Simulation summary

[GGA-PBEsol] Mg3ZnO4 (R-3m), (11-20) surface, 6.0 Å film: electron affinity χ = 3.37 eV
[r²SCAN] ordered Sn0.0625Ge0.0625Si0.875 (P-42m), neutral lithium at an interstitial site, relative to the pure elements, supercell of 32 atoms (remark: doubtful: it includes the strain energy of another functional's geometry): E_form = 0.19 eV